amorphous-phase Ga2O3, Ga atom (with a share of the trapped electrons; neighbours O at 1.89, 1.89 and 1.93 Å; nearest metal Ga at 2.54 Å; 4.1 Å from the defect) at interstitial H (charge -1; as a hydroxyl; nearest metals Ga at 2.4 Å, Ga at 2.5 Å, Ga at 2.7 Å, Ga at 2.7 Å and Ga at 2.8 Å) by LAK ΔSCF on r2SCAN geometries (remark: not checked against measurements; a learned potential made the glass; metals trap two of the electrons; without the cell's charged background, about 0.2 eV higher per unit of positive charge) -> XPS chemical shift ΔE_b of the Ga 2p level relative to its mean in the defect-free film -1.04 eV
zincblende gallium arsenide, As_Ga-O_As complex, charge -1, atom: Ga with 1 O at 1.89 Å and 3 As at 2.44 to 2.56 Å, 1.9 Å from the defect by HSE06 ΔSCF on r2SCAN geometries (remark: such values missed their lab check, which had only other elements; one k-point can split like atoms by about 0.3 eV; it probably gave Ga-O's shift in GaAs the wrong sign) -> Ga 2p core-electron binding energy shift (ΔCEBE) relative to the pristine lattice -0.14 eV
SiO2/GaN(1-100), Ga atom (bonded to 1 H at 1.54 Å and 3 N at 1.97 to 2.01 Å; bonded to the added H; 0.7 Å into the GaN from the interface) at an N vacancy with added 2 H (charge 0; spin moment 1 μB; 0.3 Å into the amorphous SiO2 from the interface) in a stack by HSE06 ΔSCF (remark: atoms' shifts narrowly missed their lab check; one small model of the interface; the mean of any spin-split line; atoms move off their sites; a lower structure may be missing) -> Ga 2p XPS chemical shift relative to the average binding energy inside defect-free GaN -0.20 eV
amorphous In-Ga-O with In:Ga = 2:1, Ga atom (neighbours O at 1.82, 1.84 and 1.90 Å; H at 1.57 Å; nearest metal In at 3.04 Å; 1.57 Å from the defect) at an O vacancy holding one H (charge +1; as H on metal; the missing O was bonded to 2 In and 2 Ga; nearest metals In at 1.9 Å, Ga at 2.0 Å, In at 2.1 Å, Ga at 2.9 Å and Ga at 3.6 Å) by r2SCAN ΔSCF (remark: not checked against measurements; a learned potential made the glass; includes a lasting rearrangement of the glass; without the cell's charged background, about 0.2 eV higher per unit of positive charge) -> XPS chemical shift ΔE_b of the Ga 2p level relative to its mean in the defect-free film -0.09 eV
amorphous Ga-Zn-O with Ga:Zn = 1:5, Ga atom (neighbours O at 1.84, 1.85 and 1.87 Å; H at 1.62 Å; nearest metal Zn at 2.95 Å; 1.62 Å from the defect) at an O vacancy holding two H (charge 0; as two H on metals; the missing O was bonded to 2 Ga and 1 Zn; nearest metals Ga at 1.8 Å, Zn at 2.0 Å, Ga at 2.8 Å, Zn at 3.2 Å and Zn at 3.3 Å) by HSE06 ΔSCF on r2SCAN geometries (remark: not checked against measurements; a learned potential made the glass; includes a lasting rearrangement of the glass) -> XPS chemical shift ΔE_b of the Ga 2p level relative to its mean in the defect-free film 0.45 eV